{"compound": "Si(100)-(2×1), with one H on each dimer atom", "system": "C atom (in C5H13AlO; bonded to 3 H and C; one of 2 alike) of reacted AlMe2(OiPr) (inserted into a surface Si-Si bond), coverage 0.85 per nm²", "method": "r2SCAN+rVV10", "remark": "other products may be lower", "length of the C–H bond [Å]": 1.09, "length of the C–C bond [Å]": 1.51, "height z (z = 0 at the top heavy atom of the adsorbate-free surface) [Å]": 2.9}
{"compound": "CH3-terminated α-cristobalite SiO2(101) (4.9 Si-CH3/nm²)", "system": "C atom (in C5H8O2; bonded to H and 2 C) of reacted acetylacetone (enol) (turned into C6H11O2 (with CH3 from the slab, on Si)), 0.61 nm⁻² coverage", "method": "r2SCAN+rVV10", "remark": "other products may be lower", "length of the C–H bond [Å]": 1.08, "minimum bond distance r_min(C–C) [Å]": 1.34, "max. C-C bond distance [Å]": 1.50, "height z (z = 0 at the top heavy atom of the adsorbate-free surface) [Å]": 1.0}